DFT results

Q: What does r2SCAN give for RbLaPbF6 in P3?
A: The V/N is 16.2 Å3/atom.

Q: What does MACE-MPA-0 (machine-learned potential) give for K2GeH6 in #225?
A: The V/N is 14.5 Å3/atom.